crystal; system; theory; remark; atoms-in-molecules (AIM) charge of the reacting Ru atom at the transition state [e]; atoms-in-molecules (AIM) charge of the reacting C atom at the transition state [e]; atoms-in-molecules (AIM) charge of the reacting H atom at the transition state [e]
bare Ru(0001) slab; "reaction Ru(EtCp)2 → C14H17Ru* + H* (by C-H scission; Ru(EtCp)2 = bis(ethylcyclopentadienyl)ruthenium) at a full inhibitor layer of (3-aminopropyl)triethoxysilane (bound by APTES → SiC9H22NO3* + ½ H2; 1.3 per nm²), 1.57 nm² supercell"; r2SCAN+rVV10; the inhibitors move aside, over an unknown barrier; 0.06; -0.28; -0.02